Computed values

| Compound | Space group | Case | Functional | Result |
|---|---|---|---|---|
| VH | Cccm | - | r²SCAN | site magnetic moment (max.) 1.13 μ_B; μ_0M_s 0.00 T; absolute value of the spin polarization at E<sub>F</sub> 0.00 %; energy gain of the FM state over the most stable alternative spin configuration -75.9 meV per magnetic atom |
| TiSiO<sub>4</sub> | I4<sub>1</sub>/a | - | r²SCAN | crystallographic density D<sub>x</sub> 4.37 g/cm3; E<sub>compound</sub> − E<sub>competing</sub> phases 176 meV atom⁻¹; crystal binding energy relative to isolated atoms 6.45 eV/atom |
| La<sub>3</sub>Mn<sub>2</sub>Os<sub>3</sub>O<sub>14</sub> | C2 | - | r2SCAN+U | elastic shear modulus 79 GPa; Young's modulus 204 GPa |
| Ti3CrCo4Si4 | Pm | - | r²SCAN | volume 12.6 Å^3/atom |
| Zr2GeN4 | P21/m | - | r²SCAN | total magnetic moment per atom 0.00 μ_B/atom |
| Fe<sub>4</sub>CoAl<sub>5</sub> | P4/m | double counting: fixed, bands: pbesol, kelvin: 600 | PBEsol+DMFT at 600 K with a fixed double counting | percentage of magnetic-ion-derived states at the poorer edge of the DMFT gap E<sub>g</sub>, reported as 0 if E<sub>g</sub> is zero or set by a wide band 0.00 % |
| HgSb<sub>2</sub>S | R3m | - | rev-vdW-DF2 | crystallographic density D<sub>x</sub> 6.56 g/cm3; E<sub>compound</sub> − E<sub>competing</sub> phases 147 meV atom⁻¹ |
| LaAsTe | Pnma | - | r2SCAN+rVV10 | elastic shear modulus 39 GPa; Young's modulus 97 GPa |